Simulation summary

crystal	space group	case	method	remark	highest phonon wavenumber at q = 0 (without LO–TO splitting) [cm-1]
ordered Sr0.75Ca0.25Se	Cmmm	-1.6% (001) biaxial strain	DFT (PBE)	without LO-TO splitting	195
SnGeSiO6	P2	-	MACE-MPA-0 (machine-learned potential)	without LO-TO splitting	1029